crystal  system  functional  remark  result
wurtzite-structure AlN containing 16.7 at.% magnesium and 16.7 at.% titanium relative to total cations  unstressed, disorder represented by a single Al32Mg8Ti8N48 quasirandom cell  r2SCAN  -  static dielectric constant perpendicular to c at fixed strain 9.35; static dielectric constant along c at fixed strain 11.68
amorphous Si3N4, surface groups: 4.3 NH2/nm² + 4.3 NH/nm²  reaction [C11H19O2]* + Ru(EtCp)2 → EtCp* + [C11H19O2]Ru(EtCp) (Ru(EtCp)2 = bis(ethylcyclopentadienyl)ruthenium) at a full inhibitor layer of 2,2,6,6-tetramethyl-3,5-heptanedione (enol) (bound by Hthd + NH2* → C11H19O2* + NH3; 1.7 per nm²), A = 1.16 nm², P = 10 Pa  transition-state theory on rev-vdW-DF2//r2SCAN+rVV10  not checked against measurements; from a constrained structure, not a true saddle; its edge-sharing tetrahedra may be unusually reactive; one patch of a glass that a learned potential made; the final products' energy is unknown; the slab has a lower form; with estimated vibrations  log10 of the net turnover frequency in s⁻¹ at 150 °C, neglecting competing reactions -118.3; log10 of the net turnover frequency in s⁻¹ at 250 °C, neglecting competing reactions -96.0; log10 of the net turnover frequency in s⁻¹ at 350 °C, neglecting competing reactions -80.8
wurtzite GaN with Be on 12.5% of the cation sites and compensating vacancies on 4.17% of the N sites  stress-free, one quasi-random Ga42Be6N46 cell  r2SCAN+rVV10  not checked against measurements  static dielectric constant perpendicular to c at fixed strain 9.30; static dielectric constant along c at fixed strain 10.21
gas-phase ion-pair formation e⁻ + SiF3(OiPr) → SiF3⁻ + OiPr⁺ (rearranged) + e⁻  -  ωB97M-V//ωB97X-D3(BJ)  not checked against measurements  reaction threshold energy from thermochemistry at 0 K 8.51 eV
the reaction CH3CH2OH* → CH3CHOH* + H* on Rh(111) precovered with 9.9 CO per nm²  1.01 nm² cell  harmonic transition-state theory on RPBE//rev-vdW-DF2  includes a transfer of charge that depends on the cell, and is probably overstated; the barrier may be too high, as the path starts above the reactants' lowest state; the barrier may be too low, as DFT didn't follow the whole path  log10(k_rev/s⁻¹) at 300 °C, per site at unit coverages 1.9
amorphous WO3, OH coverage 4.1 nm⁻² (native WOx model)  reaction O-H* + Ru(EtCp)2 → O-Ru(EtCp)* + EtCpH (Ru(EtCp)2 = bis(ethylcyclopentadienyl)ruthenium), A = 1.46 nm², P = 10 Pa  transition-state theory on optB88-vdW//r2SCAN+rVV10  r2SCAN+rVV10 missed its lab check on sticking probabilities; a lower path may exist; one patch of a glass that a learned potential made  Arrhenius activation energy referenced to the adsorbed state at 250 °C 0.95 eV; lg(k/s⁻¹) for the reaction starting from the adsorbed state, 250 °C 3.7; base-10 logarithm of the reverse rate coefficient in s⁻¹ at 250 °C 11.0; log10 of the reaction probability at 250 °C -5.6
cassiterite (tin dioxide)  Ga_{Sn} center, lowest-energy configuration for each charge state  HSE06  the supercell may bias an open shell's anisotropy; not checked against measurements  algebraically smallest eigenvalue of P_ij, the elastic dipole tensor, in the 0 charge state (positive if the crystal expands) -9.5 eV; middle principal value of the elastic dipole tensor P_ij at q = 0 (positive = expands the crystal) -6.2 eV; highest principal component of the elastic dipole tensor, P_max (charge state 0, positive for expansion of the host) 2.7 eV
interstitial H in amorphous InGaZnO4 of low density (5.24 g/cm³)  168-atom sample no. 7, Fermi level at the conduction band minimum, against ½H2  r2SCAN  a learned potential made the glass; the activation energy is too high, to judge by measurements  ΔE_f(min) + ΔE_m(long-range) for charge state +1 0.09 eV